Pb6SnS3Se4 (P1), neutral Pb vacancy defect (Vac_{Pb}) (site 2 of 6), 28-atom cell; HSE12s; calculated largest gap near E_F: 0.706 eV; calculated occupied-unoccupied gap: 0.706 eV